Calculated properties

formula; space group; case; method; remark; result
W2TeS6O3; Cmmm, no. 65; -; PET-OMat-S (machine-learned potential); without LO-TO splitting; highest-frequency Γ mode without LO–TO splitting 616 1/cm
Ta2VC3; Immm, no. 71; +2.4% biaxial strain parallel to (001); DFT-r2SCAN; -; "longest V bond length in the first coordination shell 2.246 angstrom; lattice strain Δd/d_0 of the (001) planes -1.380 %"
Sr3Ti2ZrO9; P4/mmm, no. 123; -; rev-vdW-DF2+U; -; calculated minimum direct band gap 2.617 eV
Sb2Te3 (diantimony tritelluride); Pnma, no. 62; under uniaxial strain of +1.2% in the [001] direction; HSE06@PBE; -; calculated minimum direct band gap 0.771 eV